Crystal & Symmetry & Case & Functional & Strain-induced change in total energy [meV atom⁻¹] & Shear stress [GPa] \\
\hline
Sc6WO12 & R-3 & +3.6% shear strain between [1-100] and [0001] & DFT (PBEsol) & 4.319 & 3.441 \\